Computed values

Formula  Space group  Theory  Remark  Excess enthalpy over a mechanical mixture of Fm3̄m MgO and Fm3̄m MgSe [meV/atom]
Mg4SeO3  Pm-3m  GGA-PBEsol  doubtful: the cell and its end members may not have kept one structure  518.2